First-principles data

Crystal & Symmetry & System & Method & Result \\
\hline
NaCaOF & P4/mmm, tetragonal & anion: O & TDDFT on the F centre (PBE0, in an embedded cluster) & average TD-DFT excitation energy of the F-center absorption band 4.01 eV; lowest F-center absorption energy (TDDFT) 3.37 eV; F-center band splitting (TDDFT) 0.97 eV \\
TaNi$_4$Pb & F$\bar{4}$3m, cubic & - & r2SCAN meta-GGA & calculated E$_g$ 0.0 eV \\
Ag$_3$Al$_5$S$_9$ (001) & C2, monoclinic & - & r2SCAN+rVV10 & valence band maximum below the vacuum level 6.1 eV \\
AlVSiO6 & I-42d & - & r2SCAN meta-GGA & elastic shear modulus 13 GPa; Young's modulus E 37 GPa \\
ScTc$_2$ & Fd$\bar{3}$m, cubic & - & r2SCAN meta-GGA & E$_{hull}$ (compound itself excluded from the hull) 35 meV per atom; electronic DOS g(E$_F$) 0.92 per eV per atom \\
TaMo4 & I4/m & - & r2SCAN meta-GGA & elastic shear modulus 118 GPa; Young's modulus E 308 GPa \\
Pb$_3$Zr$_2$TiO$_9$ & P3m1, trigonal & - & r2SCAN meta-GGA & density ρ 7.92 g/cm^3; E$_{hull}$ (compound itself excluded from the hull) 34 meV per atom; cohesive energy E$_c$ 5.96 eV per atom \\
K2Nb6P3S6 & Pmc21 & - & r2SCAN meta-GGA & bulk modulus K 81 GPa \\